Computed values

L10 PdPt (P4/mmm)
functional: r2SCAN
remark: doubtful: it includes the strain energy of another functional's geometry
mixing energy relative to Pd and Pt in the Fm-3m structure: -37.65 meV atom⁻¹